When orthorhombic Zr₁₁VO₂₄ [Pmm2, No. 25] is calculated with DFT-PBE, the a-axis length is 7.262 Å, the b is 10.75 Å, the lattice constant c is 5.282 Å, the theoretical density is 5.795 g cm⁻³ and the average nearest-neighbor distance is 2.032 Å.